Calculated properties

crystal  symmetry  system  theory  remark  result
cubic CZr  Fm3̄m, no. 225  vacancy-assisted In migration, substituting for C, as a complex with a vacant C site  r2SCAN  this method missed its lab check  activation energy of diffusion at a fixed vacancy concentration 3.31 eV
amorphous In-Zn-O with In:Zn = 2:1  -  O atom (of a hydroxyl; neighbours Zn at 1.99 Å (which has 4 O), In at 2.30 Å (6 O), In at 2.46 Å (6 O); H at 0.983 Å; 0.98 Å from the defect) at interstitial H (charge +1; as a hydroxyl; nearest metals Zn at 2.4 Å, Zn at 2.6 Å, In at 2.7 Å, In at 2.9 Å and In at 2.9 Å), broadening of 1 eV, energy axis shifted so the ZnO peak matches experiment  LAK with a full core hole on r²SCAN geometries  not checked against measurements; a learned potential made the glass  peak cross-section of the O K-edge absorption (1st of 4 peaks) 1.01 Mb; peak cross-section of the O K-edge absorption (2nd of 4 peaks) 1.14 Mb; peak cross-section of the O K-edge absorption (3rd of 4 peaks) 0.86 Mb; peak cross-section of the O K-edge absorption (4th of 4 peaks) 0.47 Mb
rhombohedral AlLaO₃  -  H interstitial defect paired with a Mg atom occupying an Al lattice site, minimum-energy configuration at every charge state  r2SCAN  rough, as the host's stress is far from linear; not checked against measurements  lowest principal value of the elastic dipole (positive if it expands the crystal) (charge 0) 6.2 eV; middle principal value of the elastic dipole (positive if it expands the crystal) (charge 0) 12.6 eV; highest principal value of the elastic dipole (positive if it expands the crystal) (charge 0) 18.2 eV
an extra Ag atom in amorphous ZrSiO4  -  mean over cells' lowest sites  r²SCAN+rVV10 on r²SCAN geometries  not checked against measurements; a learned potential made the glass; a charge between them is left out, as it didn't stay on the guest  transition level above valence band (+1/-1) 3.68 eV
anatase O₂Ti  -  vanadium atom occupying a Ti lattice site, charge +2, spin 1/2, about C1 symmetry, nucleus: V with 6 O at 1.69 to 2.09 Å, part of the defect, 2.09 Å from the atom with the most spin  HSE06  transition-metal guests' couplings missed their lab check; a lower, rearranged state exists  isotropic ⁵¹V hyperfine coupling a -15.6 MHz; axial ⁵¹V hyperfine coupling b (A∥ = a + 2b) 1.61 MHz
TiN(111):O (full layer at next-N sites) with H on 1 in 3 O  -  band of the antisymmetric C-H stretch of CH3 bonded to Si (6 modes per cell) at the reacting site after the step O-H* + SiMe3(NMe2) → O-SiMe3* + HNMe2, lateral cell size 0.9 nm²  rev-vdW-DF2  not checked against measurements; an idealized termination; the product may have lower forms  infrared intensity (per cell, field normal to the surface) 5.8 km/mol
amorphous InGaZnO₄ slab bearing 6.9 OH per square nanometer of surface  -  loss peak (mostly the O-H stretch of hydrogen-bonded OH bonded to Ga and In) in the infrared difference spectrum (after less before, reacting groups only, field normal to the surface, 20 cm-1 line width) of the step O-MoO2Cl* + H2O → O-MoO2(OH)* + HCl (earlier: MoO2Cl2 binds at O-H and loses Cl as HCl), lateral cell size 1.2 nm²  r²SCAN+rVV10  not checked against measurements; one small patch, and a learned potential made the glass; the product may have lower forms  infrared intensity lost (per cell, as that of one line of the same height) 86 km/mol
wurtzite AlN  P6₃mc, no. 186  Al vacancy defect paired with a Hf atom occupying an Al lattice site, charge +1, spin 3/2, about Cs symmetry, nucleus: Al with 4 N at 1.87 to 1.88 Å, 1.87 Å from the atom with the most spin, mean of 2 alike  r²SCAN on HSE06 geometries  the ground state is unsure  quadrupole coupling eQVzz/h of ²⁷Al -2.42 MHz; net spin on the atom (in its Voronoi cell) -0.002 electrons
a-Ti₃₀W₄₅N₂₅  -  melt-quenched, static structure  LDA + Kubo-Greenwood on PBEsol geometries  the same calculation in r2SCAN missed its lab check on glasses; its elements have begun to separate, so it may depend on the cell's size; a learned potential made the glass  residual resistivity 169 μΩ cm
amorphous 1:3:6 indium-gallium-zinc oxide  -  O atom (bonded to 2 Ga and 1 Zn; 3.60 Å from the defect) at interstitial H (charge -1; as a hydroxyl; nearest metals Zn at 2.4 Å, In at 2.6 Å, Ga at 2.6 Å, Ga at 2.6 Å and Zn at 2.7 Å)  r2SCAN  such values missed their lab check; a learned potential made the glass; metals trap two of the electrons, and in HSE06 such forms are almost never as stable as charge +1  quadrupole coupling C_Q of ¹⁷O 5.17 MHz; field-gradient asymmetry η 0.45
amorphous 1:2:1 indium-gallium-zinc oxide  -  O atom (bonded to 1 In and 2 Ga; 3.44 Å from the defect) at an O vacancy holding one H (charge -1; as H on metal; the missing O was bonded to 1 In, 1 Ga and 1 Zn; nearest metals Zn at 1.7 Å, Ga at 1.9 Å, In at 2.6 Å, Ga at 3.0 Å and Ga at 3.4 Å)  LAK on r²SCAN geometries  such values missed their lab check; a learned potential made the glass; it may ionize in a larger cell; metals trap two of the electrons, and in HSE06 such forms are almost never as stable as charge +1  quadrupole coupling C_Q of ¹⁷O 4.64 MHz
amorphous Ta₂O₅ bearing 4.7 OH groups per square nanometer  -  surface O atom (bonded to Ta, and to Ta of the adsorbate; 0.1 Å below the adsorbate-free surface's top heavy atom; one of 2 alike) beside the adsorbed product of the step O-H* + O-TaCl4* → (O)2TaCl3* + HCl (earlier: TaCl5 binds at O-H and loses Cl as HCl), 0.79 nm⁻² coverage  HSE06 ΔSCF on r²SCAN+rVV10 geometries  its lab check passed, but had no case like this; one small patch, and a learned potential made the glass; the surface is metastable, as it has a lower form; the product may have lower forms  core-level O 1s binding energy (from the vacuum level of the adsorbate-free surface, calibrated to one measured line) 534.67 eV; core-level O 1s binding-energy shift (relative to the substrate's own line) -0.64 eV
amorphous SiO₂ slab bearing 4.1 OH per square nanometer of surface  -  band of the torsion of OH bonded to Hf (one mode per cell) at the reacting site before the step O-H* + O-Hf(OH)3* → (O)2Hf(OH)2* + H2O (earlier: HfCl4 binds at O-H and loses Cl as HCl, then H2O replaces the grafted group's Cl with OH, releasing HCl (three times)), lateral cell size 1.5 nm²  rev-vdW-DF2  such values missed their lab check in r2SCAN+rVV10; one small patch, and a learned potential made the glass; less sure, as it couples to atoms that were held  harmonic wavenumber 473 cm-1
diffusion of the pair of substitutional Ti and a vacancy on Si sites along the (112)[1-10] symmetric tilt grain boundary in C11b MoSi2  -  -  RPBE  not checked against measurements  segregation energy from the same defect in bulk MoSi2 (negative if bound) -2.01 eV
the reaction SiH2I2* → SiHI2* + H* on Ni/Si-terminated NiSi(111) precovered with 2.6 PF3 per nm²  -  1.16 nm² cell  harmonic transition-state theory on RPBE//rev-vdW-DF2  an adsorbed state may be short-lived; the barrier may be too high, as the path starts above the reactants' lowest state; the layer rearranges into a higher form than its reference, and a lower one may exist  log10 of the backward rate constant in s⁻¹ (300 °C, per site at unit coverages) -3.6
the aqueous cleavage of the Ge-Si bond of GeH2F-SiH3 (a cluster model of SiGe) by F⁻  -  3 further explicit waters, etchant at 1 mol/L, an alternative to the lowest path found, associative path  PBE0-D3(BJ)/SMD//B3LYP-D4  this method missed its lab check; rough, as a constrained structure stands in for a saddle; ωB97M-V's barriers for Ge and SiGe are far above those from measured etch rates  Gibbs energy barrier at 25 °C (largest rise from the reactants or any minimum reached first) 149.4 kJ/mol
sinoite (N₂OSi₂)  -  C atom occupying a N lattice site paired with a C atom occupying a N lattice site, charge 0, spin 1, about C1 symmetry, nucleus: Si with 1 O at 1.63 Å, 2 N at 1.72 to 1.73 Å and 1 C at 1.81 Å, 1.81 Å from the atom with the most spin  HSE06  the isotropic part lacks core polarization  isotropic ²⁹Si hyperfine coupling a 17.1 MHz; axial ²⁹Si hyperfine coupling b (A∥ = a + 2b) 0.60 MHz
gas-phase dissociative electron attachment e⁻ + Mg(EtCp)F → MgF + EtCp⁻  -  -  PBE0-D3(BJ)//ωB97X-D3(BJ)  not checked against measurements  thermochemical threshold energy at 0 K 1.72 eV
step Rh(acac)3* → Rh(CH₃C(O)CHC(CH₂)O)(acac)2* + H* on the (111) face of rhodium precovered by 15.9 Zn atoms per nm²  -  1.57 nm² cell, acac: acetylacetonate  r²SCAN+rVV10//rev-vdW-DF2  the same calculation in rev-vdW-DF2 missed its lab check on clean surfaces' barriers; the slab's lower magnetic state isn't used; it binds differently on the clean surface  energy of the transition state less that on the clean surface, both relative to the gas 3.83 eV
Ru(0001), with a quarter layer of O in hcp hollows (2×2)  -  recoil ejection of Ru from the surface, outward normal kick, Ru site with 9 Ru-Ru bonds to the surface, 1.23 Å down from the uppermost atom, 1.01 nm² surface cell at 0 K  r2SCAN  -  mean length of its Ru-Ru bonds to the surface (before the kick) 2.65 Å; Bader charge of the kicked Ru (before the kick) 0.00 e; mean Bader charge of the Ru bonded to it (before the kick) 0.16 e
breaking of the Si-O bond in a cluster model of SiO₂, SiF₃-OSiH₃, on reaction with OH⁻ in the aqueous phase  -  associative alternative to the lowest reaction path identified, at 1 M etchant with 6 more explicit waters  ωB97M-V/C-PCM//B3LYP-D4  this method missed its lab check; rough, as a constrained structure stands in for a saddle  Gibbs energy barrier at 25 °C (largest rise from the reactants or any minimum reached first) 55.2 kJ/mol
reaction Al(C2H5)(dmap)* → Al(dmap)* + C2H5* on Al-terminated NiAl(100)  -  dmap: 1-dimethylamino-2-propoxide  harmonic transition-state theory on optB88-vdW//rev-vdW-DF2  the same calculation in rev-vdW-DF2 missed its lab check on barriers; the barrier may be far too high, as the path may not begin at the reactant's lowest pose; no saddle, as the path falls straight to the products  log10 of the forward rate constant in s⁻¹ (200 °C) 9.3; log10 of the forward rate constant in s⁻¹ (300 °C) 9.8; log10 of the forward rate constant in s⁻¹ (400 °C) 10.1; log10 of the backward rate constant in s⁻¹ (300 °C, per site at unit coverages) 6.8
reaction Ir(hfac)(CO)2* → Ir(CO)2* + hfac* on Ir(111) precovered with 5.6 NH per nm²  -  1.61 nm² cell, hfac: hexafluoroacetylacetonate  harmonic transition-state theory on rev-vdW-DF2  this method missed its lab check on clean surfaces' barriers; the layer rearranges into a lower form than its reference; the layer has a lower arrangement that the search missed; the barrier may be too high, as the path starts above the reactants' lowest state; counts from the reactant's rearranged layer; the top may be too high, as its layer is in a higher form than the reactant's; the search may have missed a lower arrangement of the layer; may be too fast, as any rise to the separated fragments isn't counted  log10 of the forward rate constant in s⁻¹ (200 °C) -4.5; log10 of the forward rate constant in s⁻¹ (300 °C) -1.6; log10 of the forward rate constant in s⁻¹ (400 °C) 0.4
interstitial H near the interface of amorphous HfO2 on amorphous Al2O3  -  1.0 Å into the amorphous Al2O3 from interface 1, bonded to 1 O at charge +1, bonded to 1 Al + 1 Hf at charge -1  HSE06  one site in one model; a metastable level; the H stays a proton, with its electrons on the stack's own atoms; this method missed its lab check  transition level above valence band of amorphous HfO2 (+1/0) 4.98 eV; transition level below conduction band of amorphous HfO2 (+1/0) 0.57 eV; transition level above valence band of amorphous Al2O3 (+1/0) 5.09 eV; transition level below conduction band of amorphous Al2O3 (+1/0) 0.34 eV; transition level above valence band of amorphous HfO2 (0/-1) 2.48 eV; transition level below conduction band of amorphous HfO2 (0/-1) 3.07 eV
F₂ adsorbed on hydroxylated bixbyite In₂O₃(111) with 3.4 × 10¹⁴ bridging OH per cm²  -  non-dissociative adsorption, θ = 0.56 nm⁻²  ωB97M-V//r²SCAN+rVV10  not checked against measurements; partly dissociated, with a bond stretched by over 18%; at best metastable, as a reacted form is lower in r2SCAN+rVV10  adsorption energy (negative if bound) 0.33 eV
germanium (space group Fd-3m) substitutionally doped with lead to 3.4×10²⁰ atoms/cm³ (0.781 atomic percent)  -  periodic dopants in charge state q = 0, undoped lattice parameters from r2SCAN, w/o SOC, CB edge taken as E_c(L)  LAK on r²SCAN geometries  not checked against measurements  dopant scattering potential for electrons (rms matrix element times cell volume, between states 0.96 Å⁻¹ apart and 0.02 eV from the band edge) 35 eV Å³
metal-ferroelectric-metal stack of (111)-oriented Pca2_1 Hf₀.₅Zr₀.₅O₂ and Pt(111) electrodes at zero bias  -  6 cation planes thick, ordered alloy, fcc Pt strained to fit the film, abrupt single-domain model, polarization counted from cubic fluorite, with Nb in place of all the outermost cations and 1/2 O added for each outermost cation at its top interface, polarized toward the top interface  r²SCAN+rVV10  not checked against measurements; the film became distorted at an interface  mean out-of-plane polar cation-anion offset in the bulk 0.17 Å
extra tin atom in H-free silicon oxycarbide glass containing 9% C  -  defect charge +1, energetically preferred site of each cell, arithmetic mean over cells  r2SCAN  this method missed its lab check; the glass is a bond-switching model  distance from Sn to its nearest atom 2.23 Å
the gas-phase dissociative electron attachment e⁻ + TeH(NHtBu) → Te(NHtBu) + H⁻  -  -  ωB97M-V//ωB97X-D3(BJ)  not checked against measurements  thermochemical threshold energy at 0 K 1.77 eV
TiAl3  I4/mmm  Rh on Ti's site, rich limits set by the pure elements or spontaneous vacancies, ignoring other compounds  r2SCAN  not checked against measurements  solution energy (Ti-rich, Rh from bulk Rh) -0.11 eV; solution energy (Al-rich, Rh from bulk Rh) -1.85 eV
monoclinic HfO₂  -  W interstitial defect, overall spin moment 0 μB when the defect charge is +4, 1 μB when it is +3  HISS  the spin is unsure; a lower electronic state was found; an unsure charge correction; the host also self-traps holes; such barriers missed their lab check, and real ones can be far lower  classical capture barrier from the configuration-coordinate curves (hole capture at charge +3) 0.88 eV; Marcus capture barrier (hole capture at charge +3) 0.82 eV
h-BN  P63/mmc  Mg on B's site, at the measured lattice, charge 0, spin 1/2, about C1 symmetry, nucleus: B with 3 N at 1.39 to 1.47 Å, 3.02 Å from the atom with the most spin  HSE06  in a test radical the isotropic part was over 25% off the all-electron value  isotropic ¹¹B hyperfine coupling a -6.10 MHz; axial ¹¹B hyperfine coupling b (A∥ = a + 2b) 1.13 MHz